Computed values

Calculations on an In atom (with a share of the trapped electrons; neighbours O at 2.12, 2.17, 2.19, 2.36 and 2.41 Å; nearest metal In at 3.04 Å; 3.37 Å from the defect) at interstitial H (charge -1; as a hydroxyl; nearest metals In at 2.5 Å, In at 2.6 Å, In at 2.7 Å, Zn at 2.8 Å and In at 2.8 Å) in amorphous indium gallium zinc oxide with an atomic ratio of In:Ga:Zn = 3:1:1 with DFT-r2SCAN (remark: not checked against measurements; a learned potential made the glass; metals trap two of the electrons, and in HSE06 such forms are almost never as stable as charge +1; includes a lasting rearrangement of the glass; without the cell's charged background, about 0.2 eV higher per unit of positive charge; with the core hole its sign may differ) yield an In 1s XPS binding energy shift (initial-state approximation) referenced to the mean of all In sites in the defect-free film of 0.46 eV and an initial-state In 1s core-level shift (CLS) from the same atom's binding energy in the pristine structure of 0.47 eV.

With DFT-r2SCAN, we obtain for an In atom (bonded to 5 O and 1 H; to 5 O without the defect; 2.04 Å from the defect) at interstitial H (charge -1; as H on metal; nearest metals In at 1.9 Å, Zn at 2.0 Å, In at 2.0 Å, Ga at 3.2 Å and In at 3.5 Å) in amorphous indium gallium zinc oxide with an atomic ratio of In:Ga:Zn = 4:1:1 (remark: not checked against measurements; a learned potential made the glass; usually not the lowest form at this charge; without the cell's charged background, about 0.2 eV higher per unit of positive charge; with the core hole its sign may differ) an In 1s XPS binding energy shift (initial-state approximation) referenced to the mean of all In sites in the defect-free film of -0.20 eV and an initial-state In 1s core-level shift (CLS) from the same atom's binding energy in the pristine structure of -0.03 eV.

With DFT-r2SCAN, we obtain for an In atom (bonded to 5 O; 2.89 Å from the defect) at interstitial H (charge -1; as a hydroxyl; nearest metals Zn at 2.4 Å, Zn at 2.4 Å, Zn at 2.5 Å, In at 2.8 Å and In at 2.9 Å) in amorphous In-Ga-Zn oxide (In:Ga:Zn = 3:1:2) (remark: not checked against measurements; a learned potential made the glass; metals trap two of the electrons, and in HSE06 such forms are almost never as stable as charge +1; without the cell's charged background, about 0.2 eV higher per unit of positive charge; with the core hole its sign may differ) an In 1s XPS binding energy shift (initial-state approximation) referenced to the mean of all In sites in the defect-free film of 0.00 eV and an initial-state In 1s core-level shift (CLS) from the same atom's binding energy in the pristine structure of -0.36 eV.

Calculations on an In atom (bonded to 5 O; 3.17 Å from the defect) at interstitial H (charge -1; as a hydroxyl; nearest metals Ga at 2.5 Å, In at 2.6 Å, Ga at 2.8 Å, In at 3.2 Å and In at 3.3 Å) in In-Ga-O in the amorphous phase (In:Ga at. ratio 1:1) with DFT-r2SCAN (remark: not checked against measurements; a learned potential made the glass; metals trap two of the electrons, and in HSE06 such forms are almost never as stable as charge +1; without the cell's charged background, about 0.2 eV higher per unit of positive charge; with the core hole its sign may differ) yield an In 1s XPS binding energy shift (initial-state approximation) referenced to the mean of all In sites in the defect-free film of 0.38 eV and an initial-state In 1s core-level shift (CLS) from the same atom's binding energy in the pristine structure of 0.15 eV.

Calculations on an In atom (bonded to 6 O; 3.54 Å from the defect) at an O vacancy (charge +2; the missing O was bonded to 4 In; nearest metals In at 2.3 Å, In at 2.4 Å, In at 2.4 Å, In at 2.8 Å and In at 3.4 Å) in amorphous indium gallium zinc oxide with an atomic ratio of In:Ga:Zn = 10:1:1 with DFT-r2SCAN (remark: not checked against measurements; a learned potential made the glass; without the cell's charged background, about 0.2 eV higher per unit of positive charge; with the core hole its sign may differ) yield an In 1s XPS binding energy shift (initial-state approximation) referenced to the mean of all In sites in the defect-free film of 0.27 eV and an initial-state In 1s core-level shift (CLS) from the same atom's binding energy in the pristine structure of 0.15 eV.

Calculations on an In atom (bonded to 6 O; to 5 O without the defect; 3.61 Å from the defect) at an O vacancy holding one H (charge +1; as H on metal; the missing O was bonded to 1 In, 2 Ga and 1 Zn; nearest metals Ga at 1.7 Å, In at 2.5 Å, Ga at 2.6 Å, Zn at 2.7 Å and Ga at 3.4 Å) in amorphous InGaZnO4 with a low mass density of 5.53 g cm⁻³ with DFT-r2SCAN (remark: not checked against measurements; a learned potential made the glass; without the cell's charged background, about 0.2 eV higher per unit of positive charge; with the core hole its sign may differ) yield an In 1s XPS binding energy shift (initial-state approximation) referenced to the mean of all In sites in the defect-free film of -0.29 eV and an initial-state In 1s core-level shift (CLS) from the same atom's binding energy in the pristine structure of -0.15 eV.

With DFT-r2SCAN, we obtain for an In atom (bonded to 7 O; 3.71 Å from the defect) at an O vacancy holding one H (charge -1; as H on metal; the missing O was bonded to 2 In and 2 Zn; nearest metals Zn at 1.8 Å, Zn at 1.9 Å, In at 2.1 Å, In at 2.5 Å and Zn at 3.6 Å) in amorphous indium gallium zinc oxide with an atomic ratio of In:Ga:Zn = 4:2:3 (remark: not checked against measurements; a learned potential made the glass; it may ionize in a larger cell; metals trap two of the electrons, and in HSE06 such forms are almost never as stable as charge +1; without the cell's charged background, about 0.2 eV higher per unit of positive charge; with the core hole its sign may differ) an In 1s XPS binding energy shift (initial-state approximation) referenced to the mean of all In sites in the defect-free film of 0.68 eV and an initial-state In 1s core-level shift (CLS) from the same atom's binding energy in the pristine structure of -0.02 eV.

With DFT-r2SCAN, we obtain for an In atom (with a share of the trapped electrons; neighbours O at 2.09, 2.12 and 2.19 Å; nearest metal Ga at 2.48 Å; 2.64 Å from the defect) at interstitial H (charge -1; as a hydroxyl; nearest metals Ga at 2.3 Å, Ga at 2.4 Å, In at 2.6 Å, Ga at 2.8 Å and Ga at 3.0 Å) in In-Ga-O in the amorphous phase (In:Ga at. ratio 1:5) (remark: not checked against measurements; a learned potential made the glass; metals trap two of the electrons, and in HSE06 such forms are almost never as stable as charge +1; without the cell's charged background, about 0.2 eV higher per unit of positive charge; with the core hole its sign may differ) an In 1s XPS binding energy shift (initial-state approximation) referenced to the mean of all In sites in the defect-free film of 0.19 eV and an initial-state In 1s core-level shift (CLS) from the same atom's binding energy in the pristine structure of -0.23 eV.

Calculations on an In atom (bonded to 6 O; 3.41 Å from the defect) at interstitial H (charge +1; as a hydroxyl; nearest metals Ga at 2.3 Å, Ga at 2.5 Å, Ga at 2.5 Å, In at 2.6 Å and Zn at 3.0 Å) in amorphous indium gallium zinc oxide with an atomic ratio of In:Ga:Zn = 2:2:1 with DFT-r2SCAN (remark: not checked against measurements; a learned potential made the glass; without the cell's charged background, about 0.2 eV higher per unit of positive charge; with the core hole its sign may differ) yield an In 1s XPS binding energy shift (initial-state approximation) referenced to the mean of all In sites in the defect-free film of -0.34 eV and an initial-state In 1s core-level shift (CLS) from the same atom's binding energy in the pristine structure of 0.10 eV.

With DFT-r2SCAN, we obtain for an In atom (bonded to 6 O; 3.61 Å from the defect) at an O vacancy (charge 0; the missing O was bonded to 1 In, 1 Ga and 2 Zn; nearest metals Zn at 1.6 Å, In at 1.9 Å, Zn at 2.3 Å, Ga at 2.5 Å and Zn at 3.2 Å) in amorphous In-Ga-Zn oxide (In:Ga:Zn = 1:1:2) (remark: not checked against measurements; a learned potential made the glass; it may ionize in a larger cell; includes a lasting rearrangement of the glass; with the core hole its sign may differ) an In 1s XPS binding energy shift (initial-state approximation) referenced to the mean of all In sites in the defect-free film of -0.10 eV and an initial-state In 1s core-level shift (CLS) from the same atom's binding energy in the pristine structure of 0.06 eV.

Calculations on an In atom (bonded to 4 O and 1 H; to 5 O without the defect; 2.00 Å from the defect) at an O vacancy holding one H (charge +1; as H on metal; the missing O was bonded to 1 In and 2 Ga; nearest metals Ga at 1.8 Å, In at 2.1 Å, Ga at 2.8 Å, Ga at 3.2 Å and Ga at 3.2 Å) in amorphous indium gallium zinc oxide with an atomic ratio of In:Ga:Zn = 1:3:2 with DFT-r2SCAN (remark: not checked against measurements; a learned potential made the glass; without the cell's charged background, about 0.2 eV higher per unit of positive charge; with the core hole its sign may differ) yield an In 1s XPS binding energy shift (initial-state approximation) referenced to the mean of all In sites in the defect-free film of 0.77 eV and an initial-state In 1s core-level shift (CLS) from the same atom's binding energy in the pristine structure of 0.33 eV.

Calculations on an In atom (bonded to 5 O; 3.14 Å from the defect) at an O vacancy holding one H (charge -1; as H on metal; the missing O was bonded to 1 In, 1 Ga and 1 Zn; nearest metals In at 2.2 Å, In at 2.6 Å, Ga at 3.3 Å, Zn at 3.6 Å and Ga at 3.8 Å) in amorphous indium gallium zinc oxide with an atomic ratio of In:Ga:Zn = 2:1:1 with DFT-r2SCAN (remark: not checked against measurements; a learned potential made the glass; it may ionize in a larger cell; metals trap two of the electrons, and in HSE06 such forms are almost never as stable as charge +1; includes a lasting rearrangement of the glass; without the cell's charged background, about 0.2 eV higher per unit of positive charge; with the core hole its sign may differ) yield an In 1s XPS binding energy shift (initial-state approximation) referenced to the mean of all In sites in the defect-free film of -0.12 eV and an initial-state In 1s core-level shift (CLS) from the same atom's binding energy in the pristine structure of 0.02 eV.

Calculations on an In atom (bonded to 6 O; 3.84 Å from the defect) at an O vacancy holding one H (charge +1; as H on metal; the missing O was bonded to 3 In; nearest metals In at 1.9 Å, In at 2.3 Å, In at 2.4 Å, In at 3.4 Å and In at 4.0 Å) in a-In2O3 with DFT-r2SCAN (remark: not checked against measurements; a learned potential made the glass; without the cell's charged background, about 0.2 eV higher per unit of positive charge; with the core hole its sign may differ) yield an In 1s XPS binding energy shift (initial-state approximation) referenced to the mean of all In sites in the defect-free film of -0.02 eV and an initial-state In 1s core-level shift (CLS) from the same atom's binding energy in the pristine structure of -0.06 eV.

With DFT-r2SCAN, we obtain for an In atom (bonded to 5 O; 3.78 Å from the defect) at an O vacancy (charge 0; the missing O was bonded to 4 Zn; nearest metals Zn at 1.7 Å, Zn at 1.9 Å, Zn at 2.1 Å, Zn at 2.8 Å and Zn at 2.9 Å) in amorphous In-Zn oxide (In:Zn = 1:5) (remark: not checked against measurements; a learned potential made the glass; it may ionize in a larger cell; with the core hole its sign may differ) an In 1s XPS binding energy shift (initial-state approximation) referenced to the mean of all In sites in the defect-free film of -0.03 eV and an initial-state In 1s core-level shift (CLS) from the same atom's binding energy in the pristine structure of 0.01 eV.

With DFT-r2SCAN, we obtain for an In atom (bonded to 6 O; 3.80 Å from the defect) at an O vacancy holding one H (charge -1; as H on metal; the missing O was bonded to 1 In and 2 Zn; nearest metals Zn at 1.9 Å, Zn at 1.9 Å, In at 2.5 Å, Zn at 3.0 Å and Ga at 3.1 Å) in amorphous indium gallium zinc oxide with an atomic ratio of In:Ga:Zn = 1:1:4 (remark: not checked against measurements; a learned potential made the glass; metals trap two of the electrons, and in HSE06 such forms are almost never as stable as charge +1; includes a lasting rearrangement of the glass; without the cell's charged background, about 0.2 eV higher per unit of positive charge; with the core hole its sign may differ) an In 1s XPS binding energy shift (initial-state approximation) referenced to the mean of all In sites in the defect-free film of -0.29 eV and an initial-state In 1s core-level shift (CLS) from the same atom's binding energy in the pristine structure of 0.00 eV.

With DFT-r2SCAN, we obtain for an In atom (bonded to 5 O; 3.61 Å from the defect) at an O vacancy holding one H (charge +1; as H on metal; the missing O was bonded to 1 In and 3 Zn; nearest metals Zn at 1.8 Å, In at 2.1 Å, Zn at 2.4 Å, Zn at 2.4 Å and In at 3.6 Å) in amorphous indium gallium zinc oxide with an atomic ratio of In:Ga:Zn = 5:1:6 (remark: not checked against measurements; a learned potential made the glass; without the cell's charged background, about 0.2 eV higher per unit of positive charge; with the core hole its sign may differ) an In 1s XPS binding energy shift (initial-state approximation) referenced to the mean of all In sites in the defect-free film of 0.14 eV and an initial-state In 1s core-level shift (CLS) from the same atom's binding energy in the pristine structure of 0.15 eV.